First-principles data

Substitutional boron neighboring substitutional silicon in Ge-I (experimental lattice constants, q = -1, C_3v point group) was studied in DFT (r2SCAN), where its bond length r(B–Si) at the defect centre (64-site cell, one-point Brillouin-zone sampling) equals 2.087 angstrom and its net μ_spin equals 0 μB.